antipolar orthorhombic (Pbca) HfO2 with Y on 12.5% of the cation sites and compensating vacancies on 3.12% of the O sites, clamped to the polar phase's (111) plane at -2% biaxial strain, in its own lowest orientation, one quasi-random Hf28Y4O62 cell
functional: DFT-PBEsol
remark: not checked against measurements
shortest edge length of the pseudo-cubic unit cell: 5.033 Å
middle pseudocubic lattice parameter: 5.079 Å
maximum pseudocubic lattice parameter: 5.176 Å

initially clean GaAs(110) after adsorption of 3.0 F atoms per nm², removal of one surface atom as GaF(g), A = 1.35 nm² per surface cell
functional: RPBE//r2SCAN+rVV10
remark: not checked against measurements; a rebuilt layer, which a real surface needn't reach; an upper bound
removal energy at the easiest site found, with any ligands taken from the surface: 1.42 eV

amorphous oxide with a metal composition of In:Ga:Zn = 2:1:3, H atom (of a hydroxyl; nearest O at 0.970 and 2.23 Å; its O has Zn at 1.95 Å (which has 4 O), Zn at 2.03 Å (5 O), In at 2.40 Å (5 O)) at interstitial H (charge -1; as a hydroxyl; nearest metals Zn at 2.5 Å, Zn at 2.5 Å, In at 2.7 Å, Ga at 2.7 Å and Zn at 3.2 Å)
functional: DFT (r2SCAN)
remark: such values missed their lab check, which had only other elements; a learned potential made the glass; it may ionize in a larger cell; metals trap two of the electrons, and in HSE06 such forms are almost never as stable as charge +1
C_Q(²H): 0.286 MHz
electric-field-gradient (EFG) asymmetry η: 0.05

layered hexagonal (held flat) GaN with Mg on 16.7% of the cation sites and Sn on 16.7% of the cation sites, stress-free, one quasi-random Ga32Mg8Sn8N48 cell
functional: r2SCAN+rVV10
remark: not checked against measurements
energy relative to the wurtzite-type (B4) structure: 344.2 meV per formula unit

post-reaction complex of the gas-phase protolysis WOF4 + HBr → WOBrF3 + HF, 2S+1 = 1
functional: ωB97M-V//ωB97X-D3(BJ)
remark: not checked against measurements
H_rel (298 K, separated reactants as zero): -4.9 kJ mol⁻¹

HfSiO4 (space group I41/amd, tetragonal), Si-on-Hf antisite defect paired with N replacing O, charge -1, atom: Si with 1 N at 1.71 Å, 4 O at 1.74 to 2.06 Å and 1 Si at 2.61 Å, part of the defect
functional: HSE06 ΔSCF on r2SCAN geometries
remark: such values missed their lab check; the frozen core may make Si's shifts 10 to 20% too large
ΔEB(Si 2p) relative to the perfect crystal: 1.26 eV

gaseous ClO, name: chlorine monoxide
functional: binary-encounter-Bethe (BEB) theory on G0W0 levels//ωB97X-D3(BJ)
remark: not checked against measurements
total electron impact ionisation cross-section at 12 eV: 0.0583 Å²
total electron impact ionisation cross-section at 15 eV: 0.381 Å²
total electron impact ionisation cross-section at 20 eV: 1.29 Å²
total electron impact ionisation cross-section at 30 eV: 2.77 Å²
total electron impact ionisation cross-section at 50 eV: 4.17 Å²
total electron impact ionisation cross-section at 70 eV: 4.59 Å²

a bilayer of ZrSSe (S-Zr-Se from the bottom) on HfSe2 in AbC BaC stacking, sites lettered from the bottom, anions in capitals, strained to a common lattice
functional: rev-vdW-DF2
remark: not checked against measurements
ΔV (top vacuum − bottom vacuum): -106.6 mV
frequency of the shearing vibration between rigid layers: 13.3 cm^-1
ω_LBM (rigid layers): 31.7 cm^-1

a-SiO2 with OH coverage of 4.1 nm⁻², surface O atom (bonded to Si, and to Si of the adsorbate; 0.4 Å below the adsorbate-free surface's top heavy atom) beside the adsorbed product of the step O-SiH2(NEt2)* → O-SiH2(NHEt)* + CH2=CH2 (earlier: SiH2(NEt2)2 binds at O-H and loses NEt2 as HNEt2), at a coverage of 0.69/nm²
functional: r2SCAN+rVV10
remark: one small patch, and a learned potential made the glass; the surface is metastable, as it has a lower form; the product may have lower forms
interatomic distance between bonded O and Si atoms: 1.61 Å
O–Si bond length to the adsorbate: 1.63 Å

amorphous InGaZnO4 with a low mass density of 4.75 g cm⁻³, O atom (neighbours Ga at 1.82 Å (which has 4 O), Ga at 1.85 Å (4 O), In at 2.15 Å (5 O); 3.75 Å from the defect) at an O vacancy (charge +2; the missing O was bonded to 1 In, 1 Ga and 2 Zn; nearest metals Zn at 1.9 Å, Ga at 2.2 Å, In at 2.6 Å, Zn at 2.7 Å and Zn at 3.0 Å)
functional: r2SCAN with a full core hole
remark: such values missed their lab check; a learned potential made the glass; includes a lasting rearrangement of the glass
O K-edge onset energy relative to that of the same atom in the defect-free cell: -0.63 eV
defect-induced shift of the same atom's O K-edge absorption centroid: 0.42 eV

amorphous oxide with a metal composition of In:Ga:Zn = 1:4:1, hydroxyl's O at interstitial H (charge -1; with two electrons trapped on metals)
functional: DFT (r2SCAN)
remark: such values missed their lab check; a learned potential made the glass; some sites may ionize in a larger cell; some sites aren't minima in HSE06; most sites include a lasting rearrangement of the glass; most sites are probably less stable than at charge +1
mean magnitude of the ¹⁷O quadrupolar coupling constant C_Q over 34 sites: 5.75 MHz
smallest absolute ¹⁷O quadrupole coupling constant C_Q among 34 sites: 2.16 MHz
greatest magnitude of C_Q = e²qQ/h for ¹⁷O among 34 sites: 7.61 MHz
1σ width of the distribution of oxygen-17 quadrupolar coupling (C_Q) magnitudes over 34 sites: 1.24 MHz
mean abs(C_Q) of ¹⁷O over 7 sites coordinated by 2 Ga: 6.48 MHz
¹⁷O NMR quadrupolar coupling magnitude abs(C_Q), averaged over the 7 sites with 1 O–In and 1 O–Ga bonds each: 6.08 MHz

Ge-H oxidation of GeH(GeH3)(OH)-H (Ge cluster model) by H2O2(aq), multistep oxidation in 1 M etchant with 3 extra explicit solvent waters
functional: ωB97M-V/SMD//B3LYP-D4
remark: this method missed its lab check
electronic energy of the pre-reaction complex with respect to the separated reactants: -36.3 kJ mol⁻¹
TS1 electronic energy relative to infinitely separated reactants (Ge-O bond forming, 2 H transfers): 44.4 kJ mol⁻¹
ΔEel(separated reactants → intermediate adduct): 44.1 kJ mol⁻¹
ΔE_TS2 vs. isolated reactants, H-O formation + Ge-H scission + O-O scission: 107.5 kJ mol⁻¹
product complex (PC) electronic energy relative to infinitely separated reactants: -424.3 kJ mol⁻¹

bare Rh(111), band of the symmetric C-H stretch of CH2 bonded to C and Rh (mixed with the antisymmetric C-H stretch of CH3 bonded to C; symmetric C-H stretch of CH3 bonded to C; one mode per cell) at the reacting site after the step ZnEt2 → ZnEt* + Et*, 1.0 nm² cell
functional: rev-vdW-DF2
remark: the product may have lower forms
average length of the stretching bonds: 1.104 Å

amorphous indium-zinc oxide (2:1 In:Zn), O atom (bonded to 1 In and 3 Zn; 3.43 Å from the defect) at an O vacancy holding one H (charge +1; as H on metal; the missing O was bonded to 3 In and 1 Zn; nearest metals In at 2.1 Å, Zn at 2.4 Å, In at 2.6 Å, In at 2.7 Å and In at 3.0 Å)
functional: DFT (r2SCAN)
remark: such values missed their lab check; a learned potential made the glass; includes a lasting rearrangement of the glass
¹⁷O C_Q: 1.94 MHz
electric-field-gradient (EFG) asymmetry η: 0.62

cubic Sc2O3, Bi replacing Sc, Wyckoff 8a site with 6 O neighbours, mean distance 2.12 Å, chemical potentials set to the elemental phases
functional: hybrid DFT (HSE06)
remark: a hybrid suits this metal reservoir poorly; not checked against measurements
energy of defect formation with the Fermi level at the gap centre: 7.68 eV
defect charge state q (EF at midgap): 0.00 e
ΔEf(q = +2) with the Fermi energy at the VBM: 3.55 eV
ΔEf(q = 0) with the Fermi energy at the VBM: 7.68 eV
ΔEf(q = -2) with the Fermi energy at the VBM: 17.57 eV

antimony at the Σ9 (221)[1-10] symmetric tilt grain boundary in bcc molybdenum, one segregated atom for every 0.89 nm² of boundary
functional: DFT (r2SCAN)
remark: only its sign was checked against measurements
Rice-Wang change in work of separation per solute atom, solute at its most stable site on either fracture surface (negative if embrittling): -2.41 eV
solute-induced change in work of separation, with the solute at its most stable site on either fracture surface: -0.43 J/m2

CN adsorbed on Si-terminated Mo3Si(110) with 17.7 × 10¹⁴ atoms/cm² of predeposited Si, lateral cell area: 1.35 nm²
functional: RPBE//rev-vdW-DF2
remark: the same calculation in rev-vdW-DF2 missed its lab check on clean surfaces; the surface itself rearranges; the search may have missed a lower arrangement of the layer
ΔEf (vs. CH4(g), NH3(g), H2(g)): 3.51 eV
E_ads − E_ads(clean surface), positive if weaker: 0.43 eV

gas-phase dissociation NiMe2(tmeda) → NiMe(tmeda) + CH3, tmeda: tetramethylethylenediamine
functional: r2SCAN-D4//ωB97X-D3(BJ)
remark: not checked against measurements
bond dissociation energy at 0 K: 2.10 eV

P(CH3)3 loss from adsorbed Cu(P(CH3)3) to give Cu* + P(CH3)3* on Al/Cu-terminated η2-CuAl(001) (b < c < a setting)
functional: RPBE//rev-vdW-DF2
remark: this method puts whole depositions too far uphill
ΔrE for separately adsorbed species: 0.43 eV

adsorbate-free Ru(0001) surface, ordered monolayer of the sulfonic acid C10H5F17O3S (R-SO3H → RSO3* + ½ H2, R = 1H,1H,2H,2H-perfluorodecyl), 2.27 molecules per square nanometre, with 1 in the computational cell
functional: r2SCAN+rVV10 on rev-vdW-DF2 geometries
remark: this kind of calculation missed its lab check; such changes were mostly too negative
ΔΦ: -0.84 eV

ZrSi2 (space group Cmcm), Os migration by the vacancy mechanism, on Zr's site, paired with a vacancy of Zr, axes c < a < b
functional: PBEsol on r2SCAN geometries
remark: the same calculation in r2SCAN missed its lab check; an upper bound
Q at fixed vacancy concentration: 3.53 eV

clean (10-10) facet of AlN, ordered monolayer of the thiol C6HF5S (R-SH → RS* + H*, R = pentafluorophenyl, H* on a surface anion), 4.32 molecules per square nanometre, with 2 in the computational cell
functional: r2SCAN+rVV10 on rev-vdW-DF2 geometries
remark: not checked against measurements
energy change per molecule on reaction of the gas with the uncoated surface (negative if energy is released): -3.41 eV

GeS2 glass, reaction S-S + H2 → S-H + H-S of one molecule with one S-S bond, at one 2.05 Å bond picked for a low transition state and as typical, with the attacked S bonded to 1 S and 1 Ge, and the leaving S to 1 S and 1 Ge at an angle of 100° to the bond
functional: r2SCAN on r2SCAN+rVV10 geometries
remark: barely checked against measurements; a learned potential made the glass; other bonds change too; probably about 0.2 eV too low, to judge by coupled cluster on molecules; includes a lasting rearrangement of the glass
transition-state energy relative to the gas-phase molecule and pristine glass: 2.21 eV

amorphous indium-gallium oxide (2:1 In:Ga), Ga atom (bonded to 5 O; 3.83 Å from the defect) (the higher in shift of 2 such) at interstitial H (charge -1; as H on metal; nearest metals Ga at 1.8 Å, In at 1.9 Å, Ga at 2.5 Å, Ga at 2.9 Å and Ga at 3.1 Å)
functional: DFT (r2SCAN)
remark: not checked against measurements; a learned potential made the glass; usually not the lowest form at this charge; without the cell's charged background, about 0.2 eV higher per unit of positive charge; with the core hole its sign may differ
initial-state Ga 1s core-level binding energy shift relative to the Ga average in the defect-free film: 0.11 eV
Ga 1s binding energy shift in the initial-state approximation, relative to the same atom without the defect: 0.01 eV